Calculated properties

tetragonal (P42/nmc) ZrO2 with Y on 12.5% of the cation sites and compensating vacancies on 3.12% of the O sites, with the dopants filling adjacent cation planes in turn, normal to the polar phase's b axis, stress-free, Zr28Y4O62 cell | LDA (remark: the same calculation in r2SCAN+rVV10 missed its lab check; the tetragonal cell is distorted, and is tetragonal only on average) | mean static permittivity (at fixed strain): 31.2 | lowest principal static permittivity (at fixed strain): 26.5 | middle principal static permittivity (at fixed strain): 30.3 | highest principal static permittivity (at fixed strain): 36.7
monoclinic (P21/c) Hf0.5Zr0.5O2 with Be on 3.12% of the cation sites and compensating vacancies on 1.56% of the O sites, clamped to the polar phase's (001) plane at -2% biaxial strain, in its own lowest orientation, one quasi-random Zr16Hf15BeO63 cell | PBEsol (remark: not checked against measurements) | mean static permittivity (at fixed strain): 18.3 | static permittivity normal to the film (at fixed strain, with its long axis along the film's normal and its twofold axis in the film's plane): 15.7 | mean optical permittivity: 5.09 | lowest principal static permittivity (at fixed strain): 15.5 | middle principal static permittivity (at fixed strain): 19.5 | highest principal static permittivity (at fixed strain): 19.9
polar orthorhombic (Pca21) ZrO2 with Ca on 3.12% of the cation sites and compensating vacancies on 1.56% of the O sites, stress-free, one quasi-random Zr31CaO63 cell | HSE06 | mean static permittivity (at fixed strain): 24.9 | static permittivity along the long axis a (at fixed strain): 21.0 | static permittivity along b (at fixed strain): 26.1 | static permittivity along the polar axis c (at fixed strain): 27.4
HfO2:Sc (Pca2₁, 6.25% cation-site substitution, 1.56% of O sites vacant for charge balance), (111) film at -2% biaxial strain, one quasi-random Hf30Sc2O63 cell | r2SCAN (remark: not checked against measurements) | mean static permittivity (at fixed strain): 20.2 | static permittivity normal to the film (at fixed strain): 21.3 | mean optical permittivity: 4.69 | static permittivity along the long axis a (at fixed strain): 18.1 | static permittivity along b (at fixed strain): 21.3 | static permittivity along the polar axis c (at fixed strain): 21.3
monoclinic (P21/c) ZrO2 with Ti on 37.5% of the cation sites, stress-free, one quasi-random Zr20Ti12O64 cell | r2SCAN+rVV10 | mean static permittivity (at fixed strain): 27.3 | lowest principal static permittivity (at fixed strain): 18.5 | middle principal static permittivity (at fixed strain): 26.0 | highest principal static permittivity (at fixed strain): 37.4
ZrO2 in the monoclinic P21/c phase with cation-site fractions of 6.25% La and 3.12% Ge and a compensating O-site vacancy fraction of 1.56%, stress-free, one quasi-random Zr29La2GeO63 cell | LDA | mean static permittivity (at fixed strain): 20.0 | lowest principal static permittivity (at fixed strain): 16.6 | middle principal static permittivity (at fixed strain): 20.8 | highest principal static permittivity (at fixed strain): 22.5
monoclinic (P21/c) HfO2 with N on 1.56% of the anion sites and F on 1.56% of the anion sites, stress-free, Hf32O62NF cell | HSE06 | mean static permittivity (at fixed strain): 16.8 | lowest principal static permittivity (at fixed strain): 14.4 | middle principal static permittivity (at fixed strain): 17.4 | highest principal static permittivity (at fixed strain): 18.8
P21/c monoclinic phase of HfO2 with In dopants at 6.25% of cation sites and charge-neutralizing O vacancies at 1.56% of sites, stress-free, one quasi-random Hf30In2O63 cell | LDA | mean static permittivity (at fixed strain): 17.2 | lowest principal static permittivity (at fixed strain): 14.2 | middle principal static permittivity (at fixed strain): 17.9 | highest principal static permittivity (at fixed strain): 19.4
Hf0.5Zr0.5O2 in space group Pca2₁ (No. 29), (011) film at +2% biaxial strain, one quasi-random Hf16Zr16O64 cell | PBEsol (remark: not checked against measurements) | mean static permittivity (at fixed strain): 26.6 | static permittivity normal to the film (at fixed strain): 27.4 | mean optical permittivity: 5.32 | static permittivity along the long axis a (at fixed strain): 22.9 | static permittivity along b (at fixed strain): 28.9 | static permittivity along the polar axis c (at fixed strain): 28.1
Sr4Ti3O10 (Ruddlesden-Popper), (001) film at +0.5% biaxial strain, space group Cmce, the ideal Ruddlesden-Popper cell's axes a ≤ b, single domain at 0 K and fixed strain | LDA (remark: the same calculation in r2SCAN+rVV10 missed its lab check; functionals disagree on whether it's polar; its symmetry isn't settled) | mean static permittivity: 297 | static permittivity normal to the film: 33.9 | static permittivity along a: 428 | static permittivity along b: 428 | static permittivity along c: 33.9
polar orthorhombic (Pca21) Hf0.5Zr0.5O2 with Gd on 6.25% of the cation sites and compensating vacancies on 1.56% of the O sites, (111) film at -1% biaxial strain, one quasi-random Hf15Zr15Gd2O63 cell | PBEsol (remark: not checked against measurements) | mean static permittivity (at fixed strain): 23.7 | static permittivity normal to the film (at fixed strain): 24.1 | mean optical permittivity: 5.26 | static permittivity along the long axis a (at fixed strain): 20.7 | static permittivity along b (at fixed strain): 25.4 | static permittivity along the polar axis c (at fixed strain): 25.2
Hf0.5Zr0.5O2:Er (Pca2₁, 6.25% cation-site substitution, 1.56% of O sites vacant for charge balance), (111) film at -2% biaxial strain, one quasi-random Hf15Zr15Er2O63 cell | r2SCAN+rVV10 (remark: not checked against measurements) | mean static permittivity (at fixed strain): 21.9 | static permittivity normal to the film (at fixed strain): 22.6 | mean optical permittivity: 4.83 | static permittivity along the long axis a (at fixed strain): 18.9 | static permittivity along b (at fixed strain): 22.7 | static permittivity along the polar axis c (at fixed strain): 24.2
TiO2 in its rutile form, (111) film strained 50% of the way to the lattice of MoO2, space group C2/c, the ideal rutile cell's axes a ≤ b, single domain at 0 K and fixed strain | LDA (remark: the same calculation in r2SCAN+rVV10 missed its lab check; undoped rutile TiO2 comes out much too soft) | mean static permittivity: 157 | static permittivity normal to the film: 177 | static permittivity along a: 105 | static permittivity along b: 105 | static permittivity along c: 261
P21/c ZrO2 co-doped with 3.12% La on the cation sublattice and 1.56% Cl on the anion sublattice, stress-free, one quasi-random Zr31LaO63Cl cell | LDA | mean static permittivity (at fixed strain): 20.2 | lowest principal static permittivity (at fixed strain): 16.6 | middle principal static permittivity (at fixed strain): 20.7 | highest principal static permittivity (at fixed strain): 23.1
monoclinic (P21/c) HfO2 with Lu on 6.25% of the cation sites and compensating vacancies on 1.56% of the O sites, clamped to the polar phase's (001) plane at 0% biaxial strain, in its own lowest orientation, one quasi-random Hf30Lu2O63 cell | r2SCAN+rVV10 (remark: not checked against measurements) | mean static permittivity (at fixed strain): 17.0 | static permittivity normal to the film (at fixed strain, with its long axis along the film's normal and its twofold axis in the film's plane): 14.5 | mean optical permittivity: 4.55 | lowest principal static permittivity (at fixed strain): 14.2 | middle principal static permittivity (at fixed strain): 18.1 | highest principal static permittivity (at fixed strain): 18.6
lanthanum- and gallium-doped Pca2_1 Hf0.5Zr0.5O2 with the two dopants on 3.12% and 3.12% of the cation sites respectively and 1.56% of the O sites vacant for charge compensation, stress-free, one quasi-random Hf15Zr15LaGaO63 cell | r2SCAN+rVV10 | mean static permittivity (at fixed strain): 23.3 | static permittivity along the long axis a (at fixed strain): 21.0 | static permittivity along b (at fixed strain): 24.0 | static permittivity along the polar axis c (at fixed strain): 24.9
tetragonal (P42/nmc) HfO2 with La on 12.5% of the cation sites and compensating vacancies on 3.12% of the O sites, with the dopants clustered on neighbouring sites, stress-free, Hf28La4O62 cell | HSE06 (remark: the same calculation in r2SCAN+rVV10 missed its lab check; the tetragonal cell is distorted, and is tetragonal only on average) | mean static permittivity (at fixed strain): 27.8 | lowest principal static permittivity (at fixed strain): 22.4 | middle principal static permittivity (at fixed strain): 27.6 | highest principal static permittivity (at fixed strain): 33.3
ZrO2 in the monoclinic P21/c phase with cation-site fractions of 3.12% Al and 3.12% Sc and a compensating O-site vacancy fraction of 1.56%, stress-free, one quasi-random Zr30AlScO63 cell | r2SCAN+rVV10 | mean static permittivity (at fixed strain): 19.5 | lowest principal static permittivity (at fixed strain): 16.4 | middle principal static permittivity (at fixed strain): 20.5 | highest principal static permittivity (at fixed strain): 21.5
perovskite SrHfO3:Sc,Ta (1 Sc_Hf + 1 Ta_Hf per 8 f.u.), lowest arrangement found, stress-free, space group P-1, pseudocubic axes a ≤ b ≤ c, single domain at 0 K and fixed strain | PBEsol (remark: the same calculation in r2SCAN+rVV10 missed its lab check) | mean static permittivity: 32.7 | static permittivity along a: 32.1 | static permittivity along b: 33.3 | static permittivity along c: 32.7
aluminum- and yttrium-doped Pca2_1 ZrO2 with the two dopants on 3.12% and 3.12% of the cation sites respectively and 1.56% of the O sites vacant for charge compensation, stress-free, one quasi-random Zr30AlYO63 cell | PBEsol | mean static permittivity (at fixed strain): 26.6 | static permittivity along the long axis a (at fixed strain): 21.8 | static permittivity along b (at fixed strain): 28.6 | static permittivity along the polar axis c (at fixed strain): 29.5
HfO2:Fe (Pca2₁, 12.5% cation-site substitution, 3.12% of O sites vacant for charge balance), stress-free, one quasi-random Hf28Fe4O62 cell | r2SCAN+rVV10 | mean static permittivity (at fixed strain): 23.1 | static permittivity along the long axis a (at fixed strain): 20.4 | static permittivity along b (at fixed strain): 23.1 | static permittivity along the polar axis c (at fixed strain): 26.0
t-phase ZrO2 (space group P42/nmc) with 3.12 cation% Ca and 3.12 cation% Mo, stress-free, one quasi-random Zr30CaMoO64 cell | HSE06 (remark: the same calculation in r2SCAN+rVV10 missed its lab check) | mean static permittivity (at fixed strain): 43.0 | lowest principal static permittivity (at fixed strain): 20.6 | middle principal static permittivity (at fixed strain): 50.6 | highest principal static permittivity (at fixed strain): 57.8
P21/c monoclinic phase of HfO2 with Al dopants at 6.25% of cation sites and charge-neutralizing O vacancies at 1.56% of sites, clamped to the polar phase's (001) plane at 0% biaxial strain, in its own lowest orientation, one quasi-random Hf30Al2O63 cell | PBEsol (remark: not checked against measurements) | mean static permittivity (at fixed strain): 18.0 | static permittivity normal to the film (at fixed strain, with its long axis along the film's normal and its twofold axis in the film's plane): 15.3 | mean optical permittivity: 4.87 | lowest principal static permittivity (at fixed strain): 15.0 | middle principal static permittivity (at fixed strain): 19.2 | highest principal static permittivity (at fixed strain): 19.7
monoclinic ZrO2, space group P21/c, with Ti substituted on 6.25% of the cation sublattice, clamped to the polar phase's (001) plane at 0% biaxial strain, in its own lowest orientation, one quasi-random Zr30Ti2O64 cell | PBEsol (remark: not checked against measurements) | mean static permittivity (at fixed strain): 21.9 | static permittivity normal to the film (at fixed strain, with its long axis along the film's normal and its twofold axis in the film's plane): 17.8 | mean optical permittivity: 5.46 | lowest principal static permittivity (at fixed strain): 17.4 | middle principal static permittivity (at fixed strain): 23.7 | highest principal static permittivity (at fixed strain): 24.8
Pca2₁ ZrO2 with 3.12% Te on the cation sites, stress-free, one quasi-random Zr31TeO64 cell | r2SCAN | mean static permittivity (at fixed strain): 26.4 | static permittivity along the long axis a (at fixed strain): 23.2 | static permittivity along b (at fixed strain): 28.6 | static permittivity along the polar axis c (at fixed strain): 27.4
Ruddlesden-Popper Sr2TiO4 with 2 Zr for Ti in 4 formula units, lowest arrangement found, stress-free, space group P21/c, the ideal Ruddlesden-Popper cell's axes a ≤ b, single domain at 0 K and fixed strain | LDA (remark: the same calculation in r2SCAN+rVV10 missed its lab check) | mean static permittivity: 29.9 | static permittivity along a: 36.1 | static permittivity along b: 36.1 | static permittivity along c: 17.4
Ba-alloyed SrTiO3 perovskite with 1 Ba on the Sr sublattice per 4 formula units, (001) film clamped to the lattice of SrRuO3, space group Pm, pseudocubic axes a ≤ b, single domain at 0 K and fixed strain | PBEsol (remark: the same calculation in r2SCAN+rVV10 missed its lab check; for one orientation of the dopants; the cell is polar, so this may be a frozen ferroelectric's response; omits the quantum motion that keeps real SrTiO3 non-polar) | mean static permittivity: 570 | static permittivity normal to the film: 84.6 | static permittivity along a: 820 | static permittivity along b: 820 | static permittivity along c: 84.5
tetragonal (P42/nmc) Hf0.5Zr0.5O2 with N on 9.38% of the anion sites and compensating vacancies on 4.69% of the O sites, stress-free, one quasi-random Hf16Zr16O55N6 cell | LDA (remark: the same calculation in r2SCAN+rVV10 missed its lab check) | mean static permittivity (at fixed strain): 33.5 | lowest principal static permittivity (at fixed strain): 24.4 | middle principal static permittivity (at fixed strain): 32.8 | highest principal static permittivity (at fixed strain): 43.3
monoclinic (P21/c) Hf0.5Zr0.5O2 with uncompensated vacancies on 3.12% of the O sites, clamped to the polar phase's (001) plane at +2% biaxial strain, in its own lowest orientation, one quasi-random Hf16Zr16O62 cell | r2SCAN+rVV10 (remark: not checked against measurements) | mean static permittivity (at fixed strain): 18.7 | static permittivity normal to the film (at fixed strain, with its long axis in the film's plane and its twofold axis in the film's plane): 21.4 | mean optical permittivity: 5.11 | lowest principal static permittivity (at fixed strain): 15.6 | middle principal static permittivity (at fixed strain): 18.9 | highest principal static permittivity (at fixed strain): 21.5
tetragonal P42/nmc HfO2, clamped to the polar phase's (011) plane at +3% biaxial strain, in its own lowest orientation | r2SCAN (remark: the same calculation in r2SCAN+rVV10 missed its lab check; the tetragonal cell is distorted, and is tetragonal only on average) | mean static permittivity (at fixed strain): 25.9 | static permittivity normal to the film (at fixed strain, with its fourfold axis in the film's plane): 33.1 | lowest principal static permittivity (at fixed strain): 18.6 | middle principal static permittivity (at fixed strain): 25.8 | highest principal static permittivity (at fixed strain): 33.1
Sc-doped rutile TiO2 with 2 Sc replacing Ti and 1 O vacancy per 8 formula units, lowest arrangement found, (110) film clamped to the lattice of MoO2, space group Cm, the ideal rutile cell's axes a ≤ b, single domain at 0 K and fixed strain | r2SCAN+rVV10 with PBEsol's Born charges and ε∞ (remark: this method missed its lab check; for one orientation of the dopants; undoped rutile TiO2 comes out much too soft) | mean static permittivity: 28.3 | static permittivity normal to the film: 10.4 | static permittivity along a: 30.9 | static permittivity along b: 29.9 | static permittivity along c: 24.1
P21/c monoclinic phase of ZrO2 with Ga dopants at 6.25% of cation sites and charge-neutralizing O vacancies at 1.56% of sites, stress-free, one quasi-random Zr30Ga2O63 cell | LDA | mean static permittivity (at fixed strain): 19.3 | lowest principal static permittivity (at fixed strain): 16.2 | middle principal static permittivity (at fixed strain): 20.1 | highest principal static permittivity (at fixed strain): 21.7